Calculated properties

| compound | symmetry | system | method | remark | result | measured |
|---|---|---|---|---|---|---|
| La2GaAlSe6 | P4/mmm, no. 123 | - | GGA-PBEsol | - | electronic density of states near the Fermi level (within about 0.2 eV) 0.286 states/eV per atom | - |
| InP | P-6m2, no. 187 | - | r²SCAN | - | electronic density of states near the Fermi level (within about 0.2 eV) 0.466 states/eV per atom; avg. Fermi velocity vF 8.503 10⁵ m/s | - |
| NbW2CN2 | Cm, no. 8 | biaxially strained by +0.75% in the (001) plane | WC | - | electronic density of states near the Fermi level (within about 0.2 eV) 0.304 states/eV per atom | - |
| GeSi3C3Sn | P3m1, no. 156 | (11-20) plane strained biaxially by +2.4%, remaining dimensions unchanged | GFN1-xTB (tight binding) | - | electronic density of states near the Fermi level (within about 0.2 eV) 0.130 states/eV per atom; strain-induced change in total energy 16.72 meV/atom; average in-plane stress (tensile positive) 7.524 GPa | - |
| CoFe | Cmmm, no. 65 | - | LDA | - | electronic density of states near the Fermi level (within about 0.2 eV) 1.115 states/eV per atom; avg. Fermi velocity vF 3.076 10⁵ m/s; electron spin polarization in an energy window around EF -54.57 %; largest local spin magnetic moment μ_spin 2.432 μB | CoFe (Pm-3m): ordered moment 2.9 μB (for Fe, ordered alloy, neutron diffraction and magnetometer) |
| MoWN2 | P-6m2, no. 187 | biaxially strained by +2.4% in the (10-10) plane | GGA-PBEsol | - | electronic density of states near the Fermi level (within about 0.2 eV) 0.560 states/eV per atom; strain-induced change in total energy 26.91 meV/atom; average in-plane stress (tensile positive) 17.28 GPa | - |
| simple cubic Sn | - | - | LDA | doubtful | electronic density of states near the Fermi level (within about 0.2 eV) 0.541 states/eV per atom | - |
| Hf2Ti3CN4 | C2/m | +1% biaxial strain in the (100) plane | LDA | - | electronic density of states near the Fermi level (within about 0.2 eV) 0.360 states/eV per atom; strain-induced change in total energy 4.030 meV/atom; average in-plane stress (tensile positive) 6.484 GPa | - |
| BaNi2Bi2O | P4/mmm, no. 123 | - | revPBE | doubtful | electronic density of states near the Fermi level (within about 0.2 eV) 0.668 states/eV per atom | - |
| Ge2Si3C3Sn2 | R3m, no. 160 | - | LDA | doubtful: the k-mesh, or the interpolation on it, may be too coarse | electronic density of states near the Fermi level (within about 0.2 eV) 0.082 states/eV per atom | - |
| Ti2IrNi | Fm-3m, no. 225 | - | GGA-PBE | - | electronic density of states near the Fermi level (within about 0.2 eV) 0.985 states/eV per atom; avg. Fermi velocity vF 3.162 10⁵ m/s | - |
| AuZn | Fd-3m | on the lattice of LiZn | r²SCAN | - | electronic density of states near the Fermi level (within about 0.2 eV) 0.212 states/eV per atom; avg. Fermi velocity vF 15.62 10⁵ m/s | - |
| TiMoCo4 | F-43m, no. 216 | - | GGA-PBE | - | electronic density of states near the Fermi level (within about 0.2 eV) 1.711 states/eV per atom | - |
| Zr2VCN2 | P-3m1, no. 164 | - | LDA | doubtful | electronic density of states near the Fermi level (within about 0.2 eV) 0.454 states/eV per atom | - |
| NbAg | Cmmm | on the lattice of MoAg | LDA | - | electronic density of states near the Fermi level (within about 0.2 eV) 0.692 states/eV per atom | - |
| AlWN2 | P-3m1, no. 164 | - | GGA-PBE | - | electronic density of states near the Fermi level (within about 0.2 eV) 0.242 states/eV per atom; avg. Fermi velocity vF 7.199 10⁵ m/s | - |